First-principles data

amorphous InGaZnO4, O atom (of a hydroxyl; neighbours Ga at 1.96 Å (which has 5 O), Zn at 2.12 Å (4 O), In at 2.40 Å (5 O); H at 0.996 Å; 1.0 Å from the defect) at interstitial H (charge +1; as a hydroxyl; nearest metals Ga at 2.5 Å, Zn at 2.6 Å, Zn at 2.7 Å, In at 2.7 Å and Zn at 3.1 Å), broadened by 1 eV, energy scale aligned to the experimental peak of ZnO
functional: r2SCAN with a full core hole
remark: such values missed their lab check; a learned potential made the glass
onset of the O K-edge absorption (where the cross-section reaches 0.25 Mb): 533.22 eV
centroid of the O K-edge absorption (over 528 to 548 eV): 539.58 eV
peak energy of the O K-edge absorption (1st of 3 peaks): 536.6 eV
peak energy of the O K-edge absorption (2nd of 3 peaks): 538.8 eV
peak energy of the O K-edge absorption (3rd of 3 peaks): 543.5 eV